Calculated properties

According to PBEsol ΔSCF on r2SCAN+rVV10 geometries, a surface F atom (bonded to Hf; 1.8 Å below the adsorbate-free surface's top heavy atom) beside intact adsorbed EtSH on F-terminated amorphous HfO2 (6.7 F nm⁻²) (coverage 0.84 per nm²) (remark: its lab check passed, but had no case like this; one small patch, and a learned potential made the glass; the surface is metastable, as it has a lower form) has a core-level F 1s binding energy (from the vacuum level of the adsorbate-free surface, calibrated to one measured line) of 690.26 eV.